Calculated properties

When CaAl2Si6O16 [#1] is calculated with DFT (r2SCAN), the highest polar longitudinal frequency is 1261 cm-1.